{"formula": "O vacancy with 2 added H atoms near the amorphous Al2O3/amorphous InGaZnO4 interface", "case": "2.0 Å from interface 1 on the amorphous Al2O3 side", "xc": "HSE06", "remark": "one site in one model; one charge is only metastable; the passivant doesn't stay bonded at the defect; includes a wider rearrangement of the stack; an unsure charge correction; its depth differs with its charge; this method missed its lab check", "+4/+2 trap level above the valence band edge of amorphous InGaZnO4 [eV]": 2.72}
{"formula": "vacant O site near the boundary between non-crystalline SiO2 and non-crystalline InGaZnO4 (model 2)", "case": "interface 2, depth 5.5 Å into a-InGaZnO4, CN(Ga) = 3, CN(In) = 1", "xc": "TASK", "remark": "one site in one model; one charge is only metastable; the glass itself may hold the carrier; not converged with the cell's size; a lower structure may be missing; the same calculation in HSE06 missed its lab check", "+2/+1 trap level above the valence band edge of amorphous InGaZnO4 [eV]": 3.11, "+2/0 trap level above the valence band edge of amorphous InGaZnO4 [eV]": 2.66}
{"formula": "interstitial O near the interface of amorphous HfO2 on amorphous InGaZnO4", "case": "1.4 Å into the amorphous InGaZnO4 from interface 1, bonded to 1 O at charge +2, bonded to 1 Ga + 3 Zn at charge -2", "xc": "HISS", "remark": "one site in one model; a metastable level in HSE06; the defect moves or rebonds away from this site; the same calculation in HSE06 missed its lab check", "+1/0 trap level above the valence band edge of amorphous InGaZnO4 [eV]": 1.33}